formula, symmetry, case, method, remark, result, expt.
Mn2Co3Ge, P-3m1, -, r2SCAN, -, crystal density 8.66 g cm⁻³; energy relative to competing phases 19 meV atom⁻¹; cohesive energy (E_coh) 4.31 eV atom⁻¹; density of states at the Fermi level 0.45 per eV per atom, -
Pb8In15AlO40, Cm, -, HSE06, -, calculated band gap with SOC 1.67 eV, -
ZrPt8, I4/mmm, -, r²SCAN+rVV10, -, contribution of {001} to the surface area of the equilibrium crystal shape (ECS) 2.9 %, -
Ti7NbN8, Fm-3m, -, r²SCAN+rVV10, -, crystal density 5.84 g cm⁻³; energy relative to competing phases 26 meV atom⁻¹; cohesive energy (E_coh) 6.89 eV atom⁻¹; density of states at the Fermi level 0.39 per eV per atom, -
La2Ti2O7, P21, -, r²SCAN+rVV10, -, formation enthalpy -3.7 eV atom⁻¹, -
Hf3SnN, Cmcm, -, LDA, -, atomic volume 17 Å3/atom, -
Ba12CaAu7, R-3, -, r2SCAN, -, magnetic moment per atom 0.0 μB/atom, -
Ag2ZnSiTe4, I-4, -, r2SCAN, -, elastic shear modulus 17 GPa; Young's modulus (Y) 46 GPa, -
LaCuCdAs2, P3m1, -, r2SCAN, -, K0 61 GPa, -
Li2MgSnSe4, I-4, -, r²SCAN+rVV10, -, formation enthalpy -1.1 eV atom⁻¹, -
Pd2AgBi, Pmma, -, r²SCAN+rVV10, with spin-orbit coupling, energy relative to competing phases 83 meV atom⁻¹, -
ZrFeCo, Imma, (121) surface plane, r2SCAN, -, vacuum work function 3.9 eV, -
Ti3Pb, P63/mmc, (21-30) surface, r2SCAN, -, surface formation energy 1.4 J m-2, -
brookite TiO2, Pbca, (021) surface, r2SCAN, -, valence band maximum below the vacuum level 7.7 eV, "TiO2 (anatase, I41/amd): ionisation energy 7.3 eV (valence band maximum relative to vacuum)"
ZrTi4N6, Cmcm, temperature: 1600, "PET-MAD, by classical dynamics at 300 K", -, linear thermal expansivity at 300 K by molecular dynamics using a universal machine-learned force field 9.3 ppm/°C, -
fluorite-type RhH2, -, (331) surface plane, r2SCAN, -, vacuum work function 4.9 eV, -